Within r2SCAN, a neutral Si vacancy in Y3NiGa3Si2 (space group P31m) (27-atom cell) is found to have an average nearest-neighbor outward relaxation at the defect site of -0.035 Å and a largest atomic shift in the host crystal of 0.086 Å. A neutral Pd-on-Al antisite (12-fold site) in CaPd4Al6 (space group P-6m2) (33-atom cell) was studied in r2SCAN, where its average nearest-neighbor outward relaxation at the defect site equals -0.003 Å and its largest atomic shift in the host crystal equals 0.157 Å.